First-principles data

Compound; Case; Method; Remark; Result
vapor-phase ligand metathesis of WCl6 with SiH2I2 giving WCl5I and SiH2ClI; -; PBE0-D3(BJ)//ωB97X-D3(BJ); not checked against measurements; ΔHr(T = 298 K) -3.6 kJ/mol
the gas-phase reaction MoOF4 + SiH(OSiH3)3 → MoH(O)F3 + SiF(OSiH3)3; "second reactant: a molecular model of a hydride; surface modeled: silica"; r2SCAN-D4//ωB97X-D3(BJ); not checked against measurements; ΔHr(T = 298 K) -29.8 kJ/mol
gas-phase reaction Se(OtBu)2 + H2O → Se(OH)(OtBu) + tBuOH; -; ωB97M-V//PBE0-D3(BJ); not checked against measurements; "298 K reaction enthalpy 14.2 kJ/mol; Gibbs free energy of reaction at 298 K and 1 bar 2 kJ/mol; Gibbs free energy of reaction at 500 K and 1 bar -8 kJ/mol; Gibbs free energy of reaction at 700 K and 1 bar -18 kJ/mol"
gas-phase reaction SnH3(NiPr2) → SnH2 + HNiPr2; -; r2SCAN-D4//PBE0-D3(BJ); not checked against measurements; 298 K reaction enthalpy 63.3 kJ/mol
gas-phase reaction Al(CH3CH(CH3)O)(CH3)2 + Si(NH2)(OSiH3)3 → Al(CH3)2(NH2) + Si(OSiH3)3(OCH(CH3)2); "second reactant: a molecular model of an amino group on oxide; surface modeled: silicon oxynitride"; PBE0-D3(BJ)//ωB97X-D3(BJ); not checked against measurements; ΔHr(T = 298 K) -6.3 kJ/mol
gas-phase reaction Al(hfac)(CH3)2 → Al(CH3)2 + hfac; hfac: hexafluoroacetylacetonate; optB88-vdW//PBE0-D3(BJ); not checked against measurements; ΔHr(T = 298 K) 563.8 kJ/mol
the gas-phase reaction Al(CH3CH(CH2)CH3)F2 → AlF2 + CH3CH(CH2)CH3; -; ωB97M(2)//PBE0-D3(BJ); not checked against measurements; ΔHr(T = 298 K) 339.5 kJ/mol
gas-phase proton-transfer reaction Ga(CH3)3 + HI → Ga(CH3)2I + CH4; -; r2SCAN-D4//ωB97X-D3(BJ); -; ΔHr(T = 298 K) -163.8 kJ/mol
the gas-phase reaction MoHF4 → MoF3 + HF; -; CCSD(T)//PBE0-D3(BJ); not checked against measurements; 298 K reaction enthalpy 44.5 kJ/mol
gas-phase formation of MoO2(SiHCl2)F and HF from MoO2F2 and SiH2Cl2 by silylation; -; CCSD(T)//ωB97X-D3(BJ); "not checked against measurements; a species has a lower, rearranged form"; ΔHr(T = 298 K) 107.3 kJ/mol
gas-phase reaction CH3C(CH2)NCCH2 → CH2CCH2 + CH2CNH; -; RPBE//PBE0-D3(BJ); not checked against measurements; ΔHr(T = 298 K) 104.4 kJ/mol
the gas-phase reaction cyclo[CH(CH2CH3)CH2CH2CH2CH2] → cyclo[CH2CH2CH2CH2CH] + C2H5; -; r2SCAN-D4//PBE0-D3(BJ); -; ΔHr(T = 298 K) 309.5 kJ/mol